Computed values

amorphous multicomponent oxide with In, Ga and Zn cations in a mole ratio of 1:3:6, O atom (bonded to 1 In and 3 Zn at 1.92 to 2.14 Å), sample 7, generated by quenching, no defect introduced | r²SCAN with semicore states (remark: such values missed their lab check; a learned potential made the glass) | quadrupole coupling C_Q of ¹⁷O 3.27 MHz
interstitial O atom close to the interface of HfO2/SiO2 with Si0.75Ge0.25(001) pseudomorphically strained to Si, 0.0 Å into the Si0.75Ge0.25 from interface 1, the upper (001) face of Si0.75Ge0.25 against SiO2, bonded to 2 Si at charge 0, bonded to 2 Si at charge -2 | r²SCAN (remark: one site in one model; its rebonding leaves an atom further out short of a bond; the defect moves or rebonds away from this site; not converged with the cell's size; the same calculation in HSE06 missed its lab check) | effective correlation energy U (charge -1) -1.86 eV
cubic diamond (C), substitutional tungsten dopant, spin state with total moment 2 μB for defect charge 0 and 1 μB for defect charge -1 | HISS (remark: this method missed its lab check) | transition level above valence band (0/-1) 4.81 eV | transition level below conduction band (0/-1) 1.20 eV
(-111)-oriented monoclinic HfO2 with a hydroxylated surface holding 2.3 terminal OH, 2.3 bridged OH and 2.3 H2O per square nanometre, surface O atom (bonded to H and Hf, and to Al of the adsorbate; 0.2 Å below the adsorbate-free surface's top heavy atom) beside the adsorbed product of the step O-H* + AlMe2(OiPr) → O-AlMe(OiPr)* + CH4, at a coverage of 0.76/nm² | r²SCAN+rVV10 (remark: the product may have lower forms) | bond length O-H 0.96 Å | bond length O-Hf 2.22 Å | bond length O-Al (to the adsorbate) 1.82 Å
amorphous Ga2O3, O atom (bonded to 3 Ga; 3.19 Å from the defect) at interstitial H (charge +1; as a hydroxyl; nearest metals Ga at 2.4 Å, Ga at 2.4 Å, Ga at 2.5 Å, Ga at 2.5 Å and Ga at 2.6 Å) | r²SCAN (remark: not checked against measurements; a learned potential made the glass; without the cell's charged background, about 0.2 eV higher per unit of positive charge; with the core hole its sign may differ) | initial-state O 1s binding-energy shift (relative to its element's mean in the defect-free film) -0.41 eV | initial-state O 1s binding-energy shift (relative to the same atom without the defect) 0.41 eV
3C-SiC, silver incorporated on the silicon sublattice, spin state with total moment 2 μB for defect charge -1 and 1 μB for defect charge -2 | r²SCAN (remark: the spin is unsure; one charge would lose its carrier to a band) | mass-weighted displacement ΔQ between the charge states (-1/-2) 0.64 amu^½ Å | largest displacement of an atom between the charge states (-1/-2) 0.04 Å
a shorted capacitor of polar (Pca21) Hf0.5Zr0.5O2 (001) between Si-ended CoSi2(001) electrodes, 8 cation planes thick, ordered alloy, fluorite-type CoSi2 strained to fit the film, abrupt single-domain model, polarization counted from cubic fluorite, with 1/2 O added and 1/2 H added for each outermost cation at its top interface, polarized away from the top interface | PBEsol on r²SCAN+rVV10 geometries (remark: not checked against measurements; the electrode is strained by up to 5.1%; an electrode reconstructed) | out-of-plane electric field in the film (negative if it opposes the polarization) -3.9 MV/cm
amorphous ternary oxide containing indium and zinc in a mole ratio of 1 to 5, Zn atom (bonded to 5 O; 3.92 Å from the defect) at an O vacancy holding two H (charge 0; as two H on metals; the missing O was bonded to 4 Zn; nearest metals Zn at 1.9 Å, Zn at 1.9 Å, Zn at 2.3 Å, Zn at 2.4 Å and Zn at 3.1 Å) | r²SCAN (remark: such values missed their lab check; a learned potential made the glass; the sign means little, as η is near 1) | quadrupole coupling C_Q of ⁶⁷Zn 9.6 MHz | field-gradient asymmetry η 0.94
bare Al(111) substrate, ordered monolayer of the carboxylic acid C12H24O3 (R-COOH → RCOO* + ½ H2, R = 11-hydroxyundecyl), 4.84 molecules/nm², 1 per cell | rev-vdW-DF2 (remark: this kind of calculation missed its lab check) | monolayer thickness (from the uncoated surface's top atom to the molecules', not counting H) 15.0 Å
cubic InP (space group F-43m), sulfur incorporated on the phosphorus sublattice adjacent to an indium monovacancy, charge 0, spin 1, about Cs symmetry, nucleus: In with 4 P at 2.54 to 2.57 Å, 2.56 Å from the atom with the most spin, mean of 2 alike | PBEsol on HSE06 geometries (remark: the ground state is unsure) | net spin on the atom (in its Voronoi cell) 0.007 electrons
monoclinic ZrO2, titanium incorporated on the zirconium sublattice, spin state with total moment 0 μB for defect charge 0 and 1 μB for defect charge -1 | r²SCAN (remark: such values missed their lab check) | relaxation energy (charge 0, from the geometry of charge -1) 0.87 eV | Huang Rhys factor (charge 0, from the geometry of charge -1) 14 | effective phonon energy (charge 0, along the 0/-1 configuration coordinate) 54 meV | effective phonon energy (charge -1, along the 0/-1 configuration coordinate) 51 meV
(CH3)2NNH2/Ru(0001) with 2.5 acac nm⁻² preadsorbed, 1.59 nm² cell, acac: acetylacetonate | rev-vdW-DF2 | net Bader charge on the adsorbate 0.21 e | work function change on adsorption -0.69 eV | highest harmonic wavenumber of the adsorbate 3284 cm-1
alpha-quartz SiO2, rhenium incorporated on the silicon sublattice, charge 0, spin 1/2, about C2 symmetry, nucleus: O with 1 Si at 1.63 Å and 1 Re at 1.86 Å, 1.86 Å from the atom with the most spin, mean of 2 alike | HSE | principal ¹⁷O hyperfine value (smallest in size) 7.81 MHz | principal ¹⁷O hyperfine value (middle in size) 11.3 MHz | principal ¹⁷O hyperfine value (largest in size) -17.3 MHz | core-polarization part of the isotropic ¹⁷O hyperfine coupling 5.11 MHz
otherwise H-saturated Si(111) surface, band of the symmetric B-H stretch of BH2 bonded to Si (one mode per cell) at the reacting site after the step BH3(g) → BH2* + H* (at two neighbouring top atoms (bare Si and bare Si)), cell covering 1.2 square nanometres | r²SCAN+rVV10 (remark: the product may have lower forms) | harmonic wavenumber 2560 cm-1 | anharmonic wavenumber (Morse estimate) 2461 cm-1 | harmonic wavenumber with D in place of H 1853 cm-1
amorphous In-Ga oxide (In:Ga = 1:5), O atom (of a hydroxyl; neighbours Ga at 1.88 Å (which has 3 O), Ga at 1.90 Å (4 O); H at 1.013 Å; 1.01 Å from the defect) at an O vacancy holding two H (charge +2; as one H on metal and a hydroxyl; the missing O was bonded to 1 In and 2 Ga; nearest metals Ga at 1.8 Å, Ga at 1.9 Å, In at 2.5 Å, Ga at 3.2 Å and Ga at 3.6 Å) | r²SCAN ΔSCF (remark: a learned potential made the glass; without the cell's charged background, about 0.2 eV higher per unit of positive charge) | core-level O 1s binding-energy shift (relative to its element's mean in the defect-free film) 1.52 eV
CH3CH(CH2)CH3 adlayer/Al-terminated D0₂₃-ZrAl3(110), 1.47 nm² of surface per periodic cell | RPBE//rev-vdW-DF2 (remark: not checked against measurements) | mean formation energy per adsorbate (4.8 per nm², against CH4(g) and H2(g)) 3.70 eV | mean formation energy per adsorbate (5.4 per nm², against CH4(g) and H2(g)) 4.10 eV